Calculated properties

1. NbRu in P-6m2, on the lattice of MoRu: r2SCAN meta-GGA density of states within about 0.2 eV of the Fermi level 1.031 states/eV per atom, mean Fermi velocity 4.727 10⁵ m/s
2. Si$_2$VZr in R-3m: GGA-PBE density of states within about 0.2 eV of the Fermi level 0.842 states/eV per atom, mean Fermi velocity 2.905 10⁵ m/s, elastic constant C11 201.1 GPa, elastic constant C12 86.37 GPa, elastic constant C13 123.3 GPa, elastic constant C33 96.58 GPa
3. Al$_6$NbW$_2$ in C222: RPBE density of states within about 0.2 eV of the Fermi level 0.763 states/eV per atom
4. Au3SbBi2 in P3m1: GGA-PBEsol density of states within about 0.2 eV of the Fermi level 0.575 states/eV per atom
5. AgNb in P4/nmm, (001) in-plane biaxial strain of -0.5%: GGA-PBEsol density of states within about 0.2 eV of the Fermi level 0.815 states/eV per atom, mean Fermi velocity 3.942 10⁵ m/s, energy relative to the unstrained cell 0.580 meV/atom, mean in-plane stress, positive in tension -1.208 GPa
6. HgMnTe2 in P-3m1: GGA-PBE density of states within about 0.2 eV of the Fermi level 0.493 states/eV per atom, mean Fermi velocity 3.695 10⁵ m/s, spin polarisation near the Fermi level -17.70 %, largest spin moment on one atom 2.727 μB
7. BiTe in R-3m, +1% biaxial strain in the (0001) plane, other dimensions held: GGA-PBE density of states within about 0.2 eV of the Fermi level 0.684 states/eV per atom, energy relative to the unstrained cell 2.547 meV/atom, mean in-plane stress, positive in tension 1.182 GPa
8. CoCu$_4$NiSn$_2$ in Amm2: GGA-PBEsol density of states within about 0.2 eV of the Fermi level 0.580 states/eV per atom
9. cubic perovskite BaRuO3 in Pm-3m, +1% uniaxial strain along [111]: GGA-PBE (remark: doubtful) density of states within about 0.2 eV of the Fermi level 0.531 states/eV per atom, largest spin moment on one atom 1.114 μB
10. CGeTa$_2$ in R-3m, using the Ta$_2$CSi cell parameters: r2SCAN meta-GGA density of states within about 0.2 eV of the Fermi level 0.549 states/eV per atom, mean Fermi velocity 5.973 10⁵ m/s
11. MoNbW in Fmm2: optB88-vdW density of states within about 0.2 eV of the Fermi level 0.503 states/eV per atom, mean Fermi velocity 8.113 10⁵ m/s
12. B$_2$MoV in I4$_1$md: WC density of states within about 0.2 eV of the Fermi level 0.439 states/eV per atom